DFT results

The (2 0 -1) surface plane of Nb3NiSi3 in C2/m (treated as non-magnetic) was studied in r²SCAN, where its work function Φ equals 4.52 eV.
The (151) surface of Y2InSn3 in Cmmm was studied in r²SCAN, where its work function Φ equals 3.67 eV.
The (100) surface of Cu4Au5 in I4/mmm was studied in r²SCAN, where its work function Φ equals 4.87 eV.
The (2 2 -3) surface plane of Li5MoO5 in C2/m was studied in r²SCAN, where its work function Φ equals 3.14 eV.
Within r²SCAN, the (0 4 1) surface plane of HfTi2N in Cmmm is found to have a work function Φ of 2.83 eV.
The (3 0 1) surface plane of RhCu8 in I4/mmm was studied in r²SCAN, where its work function Φ equals 4.87 eV.
The (1 1 1) surface plane of Hf2BC in Cmcm was studied in r²SCAN, where its work function Φ equals 3.79 eV.
Within r²SCAN, the (1 1 3) surface plane of PaSc3Os4 in P4/mmm is found to have a work function Φ of 3.75 eV.
The (1 1 0) surface plane of Heusler Co2TiSi was studied in r²SCAN, where its work function Φ equals 4.37 eV.
The (3 1 1) surface plane of SrPd2Sn4 in Cmcm was studied in r²SCAN+rVV10, where its work function Φ equals 3.91 eV.
The (21-30) surface of ScHfSn in P63/mmc was studied in GGA-PBEsol, where its work function Φ equals 3.75 eV.
The (1 0 7) surface plane of W3Mo4 in I4/mmm was studied in r²SCAN, where its work function Φ equals 4.64 eV.